Computed values

Calculations on tetragonal CsRbSnI2Br4 (space group No. 119) with HSE06 (remark: doubtful: it includes the strain energy of another functional's geometry) yield an energy of mixing from CsRbSnI6 and CsRbSnBr6 in the F-43m structure of 5.001 meV/atom.